{"compound": "InAs/Al0.75Ga0.25Sb on InAs(001)", "method": "HSE06 + spin-orbit coupling", "conduction band offset (Al0.75Ga0.25Sb relative to InAs) [eV]": 1.351, "valence band offset (InAs relative to Al0.75Ga0.25Sb) [eV]": -0.337, "calculated E_g(InAs) [eV]": 0.300, "calculated E_g(Al0.75Ga0.25Sb) [eV]": 1.313}